DFT results

Compound	System	Theory	Mean copper-chlorine bond length to the surface before the kick [angstrom]	pre-kick Bader charge of the kicked Cu [e]	avg. Bader charge (bonded Cl neighbors, pre-kick) [e]
clean Cu(111) surface after addition of 13.7 Cl/nm²	recoil ejection of Cu from the surface, kick along the outward normal to the Cu atom, which has 4 Cu-Cl bonds to the surface and lies 1.10 Å below the highest atom, 0.66 nm² cell at 0 K	DFT (r2SCAN)	2.31	0.75	-0.54